r2SCAN meta-GGA run on amorphous InGaZnO4 of low density (5.24 g/cm³), In atom (neighbours O at 2.07, 2.11, 2.16, 2.16 and 2.21 Å; nearest metal Ga at 2.99 Å; 7.29 Å from the defect) at an O vacancy holding one H (charge 0; as H on metal; the missing O was bonded to 1 In, 1 Ga and 1 Zn; nearest metals Ga at 1.7 Å, Zn at 1.9 Å, Zn at 2.9 Å, In at 3.1 Å and In at 3.6 Å) (remark: not checked against measurements; a learned potential made the glass; it may ionize in a larger cell; this method's Ga and In couplings were 30 to 70% too small in two measured radicals; the isotropic part lacks core polarization) finished: isotropic hyperfine constant A_iso of ¹¹⁵In = 153 MHz, smallest-magnitude eigenvalue of the In-115 hyperfine matrix = 152 MHz, intermediate-magnitude principal value of the ¹¹⁵In hyperfine tensor = 153 MHz, largest-magnitude eigenvalue of the In-115 hyperfine matrix = 154 MHz